* LaScCu2O2Te2 (P4mm): HSE ρ_calc 6.612 g/cc, nearest-neighbor distance averaged over all atoms 2.429 Å, lattice constant a 3.985 Å, c-axis lattice parameter 9.461 Å, Sc-site bond length averaged over the 4 nearest neighbours 2.153 Å
* Sr2AuAs (Fm-3m, #225): HSE ρ_calc 6.681 g/cc, nearest-neighbor distance averaged over all atoms 3.305 Å, lattice constant a 7.632 Å, Sr-site bond length averaged over the 8 nearest neighbours 3.305 Å